First-principles data

lone Mo ad-atom on Cu(100) / r²SCAN+rVV10 / nearest-neighbor Cu distance at the saddle point of the minimum-barrier hop: 2.50 Å / hTS of the easiest hop (zero at the clean surface's outermost atom): 2.03 Å / Bader charge at the saddle point for the most favorable hop: 0.35 e / magnitude of the Hirshfeld atomic spin population N↑ − N↓ of the adatom at the easiest hop's saddle point: 4.37 μ_B